First-principles data

r2SCAN meta-GGA run on AuIn2 in Pnma, +1.6% biaxial strain in the (100) plane, other dimensions held finished: mean distance to the closest neighbouring atom = 2.865 Å, shortest In–neighbor distance in the first coordination shell = 2.791 Å, largest In–ligand distance in the first coordination shell = 3.606 Å
r2SCAN meta-GGA run on TiNb2AlC2 in P63/mmc, shear strain of +3.38% between the [1-100] and [0001] directions finished: mean distance to the closest neighbouring atom = 2.258 Å, shortest Nb–neighbor distance in the first coordination shell = 2.135 Å, largest Nb–ligand distance in the first coordination shell = 2.180 Å
HSE06 hybrid DFT run on 2H-silicon, shear strain of +1.5% between the [11-20] and [0001] directions finished: mean distance to the closest neighbouring atom = 2.347 Å, shortest Si–neighbor distance in the first coordination shell = 2.347 Å, largest Si–ligand distance in the first coordination shell = 2.369 Å
r2SCAN meta-GGA run on TiNbMoAl2 in P-1, [001] axis strained by +2%, remaining dimensions unchanged finished: mean distance to the closest neighbouring atom = 2.678 Å, shortest Al–neighbor distance in the first coordination shell = 2.649 Å, largest Al–ligand distance in the first coordination shell = 3.207 Å
r²SCAN+D3(BJ) run on In2SSe2 in R3m, at the lattice parameters of Sb2SSe2 finished: mean distance to the closest neighbouring atom = 2.678 Å, mean In-site bond distance (CN = 6) = 2.785 Å
r2SCAN meta-GGA run on TiTaRh5Pt in Pmm2, at the lattice parameters of TiTaCo5Pt finished: mean distance to the closest neighbouring atom = 2.548 Å, mean Rh-site bond distance (CN = 12) = 2.572 Å
HSE06 hybrid DFT run on B1 scandium nitride, +1.5% biaxial strain parallel to (110), zero out-of-plane strain finished: mean distance to the closest neighbouring atom = 2.261 Å, shortest N–neighbor distance in the first coordination shell = 2.261 Å, largest N–ligand distance in the first coordination shell = 2.278 Å
DFT (PBEsol) run on NiHf in Pm-3m, at the lattice parameters of NiTi finished: mean distance to the closest neighbouring atom = 2.572 Å, mean Hf-site bond distance (CN = 8) = 2.572 Å
r²SCAN+D3(BJ) run on CaS2C2O6F6 in R-3, -1.2% equibiaxial strain in (0001) finished: mean distance to the closest neighbouring atom = 1.449 Å, shortest F–neighbor distance in the first coordination shell = 1.341 Å, largest F–ligand distance in the first coordination shell = 1.341 Å, out-of-plane strain ε⊥ for the (0001) orientation = 0.735 %
r2SCAN meta-GGA run on Ba2Nb3O8 in C2/m, at the lattice parameters of Ba2Ir3O8 finished: mean distance to the closest neighbouring atom = 2.112 Å, mean Nb-site bond distance (CN = 6) = 2.073 Å
r2SCAN meta-GGA run on FeCoNi2B4 in Pm, [100] axis strained by +3%, remaining dimensions unchanged finished: mean distance to the closest neighbouring atom = 1.963 Å, shortest Co–neighbor distance in the first coordination shell = 2.117 Å, largest Co–ligand distance in the first coordination shell = 2.187 Å
HSE06 hybrid DFT run on RbKCdO2 in I4mm, +3% biaxial strain in the (001) plane, other dimensions held finished: mean distance to the closest neighbouring atom = 2.283 Å, shortest O–neighbor distance in the first coordination shell = 1.972 Å, largest O–ligand distance in the first coordination shell = 1.973 Å
DFT (PBEsol) run on Ru4Ni5Pt in Amm2, at the lattice parameters of Co4Ni5Pt finished: mean distance to the closest neighbouring atom = 2.469 Å, mean Ru-site bond distance (CN = 12) = 2.493 Å
HSE06+D3 run on C2H4O2SSe in Pc, -3% uniaxial strain along [010], other dimensions held finished: mean distance to the closest neighbouring atom = 1.277 Å, shortest O–neighbor distance in the first coordination shell = 1.432 Å, largest O–ligand distance in the first coordination shell = 1.432 Å
DFT (PBEsol) run on YTi2Co3 in P4/mmm, at the lattice parameters of YHf2Co3 finished: mean distance to the closest neighbouring atom = 2.657 Å, mean Ti-site bond distance (CN = 8) = 2.618 Å
r2SCAN meta-GGA run on La2Ni4Sb2CN in C2/m, [010] axis strained by +1.5%, remaining dimensions unchanged finished: mean distance to the closest neighbouring atom = 2.138 Å, shortest N–neighbor distance in the first coordination shell = 1.893 Å, largest N–ligand distance in the first coordination shell = 1.893 Å